Simulation summary

crystal, space group, case, functional, result, measured
Y2GaN3, P-3m1, at 10 GPa, PET-OMat-S (machine-learned potential), shear modulus (Hill average) 73.16 GPa; Young's modulus (Hill average) 195.7 GPa; elastic constant C11 332.4 GPa; elastic constant C12 162.8 GPa; elastic constant C13 117.7 GPa; elastic constant C33 345.7 GPa, -
CuGaSTe, "Aem2, no. 39", -, PET-MAD-S 1.6 (machine-learned potential), shear modulus (Hill average) 27.46 GPa; Young's modulus (Hill average) 71.67 GPa; highest zone-centre vibration of the computed cell 317.8 cm⁻¹; energy relative to the I212121 order 34.25 meV/atom, -
Cu2In2SnSb, "P-4m2, no. 115", -, MACE-MPA-0 (machine-learned potential), shear modulus (Hill average) 13.03 GPa; Young's modulus (Hill average) 36.21 GPa; elastic constant C11 71.80 GPa; elastic constant C12 55.11 GPa; elastic constant C13 40.67 GPa; elastic constant C33 76.77 GPa, -
InBSb2, "R3m, no. 160", -, PET-OMAD-S (machine-learned potential), shear modulus (Hill average) 22.59 GPa; Young's modulus (Hill average) 59.73 GPa; elastic constant C11 71.87 GPa; elastic constant C12 33.02 GPa; elastic constant C13 48.39 GPa; elastic constant C33 131.4 GPa, -
MgCuO3, R-3, -, SevenNet-0 (machine-learned potential), shear modulus (Hill average) 47.82 GPa; Young's modulus (Hill average) 128.4 GPa; elastic constant C11 213.8 GPa; elastic constant C12 121.3 GPa; elastic constant C13 92.75 GPa; elastic constant C33 192.8 GPa, -
TiPt2Al3, "P-3m1, no. 164", -, MACE-MPA-0 (machine-learned potential), shear modulus (Hill average) 36.94 GPa; Young's modulus (Hill average) 101.2 GPa; elastic constant C11 169.4 GPa; elastic constant C12 108.8 GPa; elastic constant C13 91.02 GPa; elastic constant C33 251.6 GPa, -
PbTiO2Se, "P4/mmm, no. 123", -, SevenNet-l3i5 (machine-learned potential), shear modulus (Hill average) 50.62 GPa; Young's modulus (Hill average) 130.1 GPa; elastic constant C11 264.6 GPa; elastic constant C12 139.5 GPa; elastic constant C13 34.55 GPa; elastic constant C33 107.1 GPa, -
TaMnB2, "Amm2, no. 38", -, PET-OMat-S (machine-learned potential), shear modulus (Hill average) 176.1 GPa; Young's modulus (Hill average) 427.1 GPa; Poisson's ratio (Hill average) 0.213; longitudinal speed of sound in a polycrystal 6.731 km/s; transverse speed of sound in a polycrystal 4.066 km/s; elastic Debye temperature 620.4 K, -
zinc selenide, "P6_3mc, no. 186", fixed ZnS cell, GGA-PBEsol, shear modulus (Hill average) 18.24 GPa; Young's modulus (Hill average) 52.15 GPa; elastic constant C11 144.7 GPa; elastic constant C12 121.2 GPa; elastic constant C13 97.52 GPa, "unstrained ZnSe (F-43m): shear modulus = 29.1 GPa, Young's modulus = 67 GPa (polycrystal, standard CVD)"
SnPb3Ge4, P3m1, -, PET-MAD-S 1.6 (machine-learned potential), shear modulus (Hill average) 21.52 GPa; Young's modulus (Hill average) 56.00 GPa; elastic constant C11 80.18 GPa; elastic constant C12 34.88 GPa; elastic constant C13 26.20 GPa; elastic constant C33 87.20 GPa, -
Sr3Rh2O7, I4/mmm, -, MACE-MPA-0 (machine-learned potential), shear modulus (Hill average) 51.69 GPa; Young's modulus (Hill average) 136.1 GPa; elastic constant C11 196.3 GPa; elastic constant C12 80.92 GPa; elastic constant C13 85.64 GPa; elastic constant C33 219.1 GPa, -
Ni3Au5, "P4mm, no. 99", -, EAM (force field), shear modulus (Hill average) 31.00 GPa; Young's modulus (Hill average) 86.99 GPa; elastic constant C11 193.4 GPa; elastic constant C12 120.3 GPa; elastic constant C13 143.4 GPa; elastic constant C33 152.8 GPa, -